- elementary step CH2C(C)C(C)CH2* → 2CH2CC* on the Ru(10-15) surface: RPBE//rev-vdW-DF2 activation barrier relative to the adsorbed reactant 0.81 eV